DFT results

Compound & System & Method & Remark & Result \\
\hline
TiN (100), bare & diethylzinc adsorbed on a full inhibitor layer of aniline (bound by aniline → C6H6N* + ½ H2; 4.5 per nm²), 1.78 nm² of surface per supercell & rev-vdW-DF2//r²SCAN+rVV10 & not checked against measurements & molecular E$_{ads}$, negative for exothermic adsorption -0.38 eV \\
amorphous HfO$_2$ surface bearing 6.7 OH groups per nm² & reaction Si(nPr)Cl3 → Si(nPr)Cl2* + Cl* (Si(nPr)Cl3 = trichloro(propyl)silane), 1.19 nm² of surface per supercell & r²SCAN+rVV10 & one patch of a glass that a learned potential made; other bonds change too & length of the Si-O bond created by the reaction, measured in the product 1.62 Å; length of the Cl-Hf bond created by the reaction, measured in the product 2.65 Å \\
bare W(110) surface & reaction [C3H2N2]H* + MoCl5 → [C3H2N2]MoCl4* + HCl at a full inhibitor layer of imidazole (bound by imidazole → C3H3N2* + ½ H2; 6.1 per nm²), 1.48 nm² of surface per supercell & r²SCAN+rVV10 & not checked against measurements & final-state energy with products adsorbed, relative to reactants at infinite separation -2.16 eV; ΔE$_{rxn}$ (separated reactants → separated products) -1.63 eV \\
methylated amorphous SiO2 (a model of SiOCH), with 2.8 Si-CH3 and 1.4 OH per nm² & reaction O-[C3H9Si]* + Si(OH)(OtBu)3 → O-Si(OtBu)3* + [C3H9Si]OH (Si(OH)(OtBu)3 = tris(tert-butoxy)(hydroxy)silane) at a full inhibitor layer of (dimethylamino)trimethylsilane (bound by SiMe3(NMe2) + H* → SiC3H9* + C2H7N; 0.7 per nm²), 1.45 nm² cell & HSE06-D3(BJ)//r²SCAN+rVV10 & not checked against measurements; a higher saddle may lie on the way; from a constrained structure, not a true saddle; one patch of a glass that a learned potential made; the slab may have a lower form & ΔE‡ relative to the separated reactants 2.49 eV; activation energy E$_a$ referenced to the adsorbed state 3.49 eV \\